## Cd2Sn2SSe3 in Pmm2, on the lattice of Pb2Sn2SSe3
HSE06 hybrid DFT results
calculated VBM–CBM gap: 0.58 eV

## RhTeS2 in #12
r2SCAN meta-GGA results
mean atomic volume: 21.2 Å³/atom

## SrAl2Te4 in I422
DFT (PBEsol) results
calculated lowest direct band-gap energy E_dir: 1.509 eV

## SnAgBaNaS4 in #82
DFT (PBEsol) results
reciprocal of the direction-averaged inverse hole effective mass: 1.044 m0
Hill shear modulus: 14.80 GPa
polycrystalline Young's modulus (Hill): 39.55 GPa
C11: 75.61 GPa
C12: 37.37 GPa